DFT results

At the a mean-field microkinetic model on RPBE//rev-vdW-DF2 (worse than guessing on published processes) level, Mo(110) surface under thermal ALD of Mo with Mo(CH₂CHCHCH₂)₃, CH₃CH₂I and H₂ supplied in turn (doses: 10 Pa for 2 s then 100 Pa for 10 s then 100 Pa for 10 s, with 5 s purges) (remark: this model missed its lab check; the precursor already loosens a ligand as it lands; the model has no sink for the precursor's carbon, so any that stays limits growth; no growth of Mo, with solid Mo2C favoured; that may be false, as this functional puts deposition too far uphill) shows a net Mo gain per ALD cycle at a substrate temperature of 100 °C of 0.00 atoms/nm².

According to optB88-vdW//rev-vdW-DF2, CHCCH* dissociation into CHC* and CH* on Cu(111) (remark: the same calculation in rev-vdW-DF2 missed its lab check) has an energy barrier for the surface reaction from the adsorbed initial state of 1.82 eV.

According to r²SCAN+rVV10, a freestanding (111)-oriented Hf₀.₅Zr₀.₅O₂ thin film 2 cation layers thick, cut from the ferroelectric orthorhombic Pca2_1 phase (polar axis c, Hf and Zr in alternate planes, bare) (remark: not checked against measurements; includes the effect of the field from its faces' net charge) has a surface excess energy per unit area relative to the parent crystal, averaged over both sides of 1.530 J/m² and a total energy relative to the bulk m-phase (P21/c) of 1122.2 meV per cation.

According to r²SCAN+rVV10, wurtzite GaN with Sc on 16.7% of the cation sites, with the dopants confined to every second basal plane (stress-free, Ga40Sc8N48 cell) has a volumetric mass density of 5.609 g/cm^3, an effective polar phonon frequency perpendicular to the c axis of 546 1/cm and an effective polar phonon frequency parallel to c of 510 1/cm.

According to transition-state theory on r²SCAN+rVV10, HfCl4 adsorbed on a full inhibitor layer of (dimethylamino)trimethylsilane (bound by SiMe3(NMe2) → SiC4H12N* + CH3*; 0.9 per nm²) on Al₂O₃ (amorphous, bare surface) (1.11 nm² cell) (remark: not checked against measurements; one patch of a glass that a learned potential made; with estimated vibrations) has an Arrhenius activation energy E_a,des for desorption of the intact molecule, T = 250 °C of 2.37 eV, a log10 of the pre-exponential for desorption of the adsorbed molecule without reaction, in s⁻¹, at 250 °C of 18.7, a log10 of the molecular desorption rate constant in s⁻¹ at 150 °C of -9.6, a log10 of the molecular desorption rate constant in s⁻¹ at 250 °C of -4.2 and a log10 of the molecular desorption rate constant in s⁻¹ at 350 °C of -0.5.

According to r²SCAN+rVV10, monoclinic (P21/c) Hf0.5Zr0.5O2 with Al on 6.25% of the cation sites and Ta on 6.25% of the cation sites (clamped to the polar phase's (001) plane at +2% biaxial strain, in its own lowest orientation, one quasi-random Hf14Zr14Al2Ta2O64 cell) (remark: not checked against measurements) has a short lattice constant of the pseudocubic cell of 5.093 Å, an intermediate pseudocubic lattice parameter of 5.098 Å and a long-axis lattice parameter of the pseudocubic cell of 5.357 Å.

According to harmonic transition-state theory on RPBE//rev-vdW-DF2, the elementary step NH₂NH* → NHNH* + H* on F-covered Rh(111) with 11.9 preadsorbed F atoms per nm² (1.01 nm² cell) (remark: the barrier may be too high, as the path starts above the reactants' lowest state) has a log10(k_f/s⁻¹) at 200 °C of -19.8, a log10(k_f/s⁻¹) at 300 °C of -14.0, a log10(k_f/s⁻¹) at 400 °C of -9.9 and a log₁₀(k_−1/s⁻¹), reverse step, per site with θ = 1 for each reacting adsorbate, T = 300 °C of -3.2.

According to r²SCAN+rVV10, wurtzite-type ZnO with magnesium substituted on 33.3% of the cation sites ((0001) film at +3% biaxial strain, one quasi-random Zn32Mg16O48 cell, single domain) (remark: not checked against measurements) has a piezoelectric stress coefficient e33 of 2.23 C/m2, a piezoelectric stress coefficient e31 of -0.55 C/m2, a piezoelectric stress coefficient e15 of -0.35 C/m2 and a piezoelectric modulus e31,f of a laterally clamped film of -2.63 C/m2.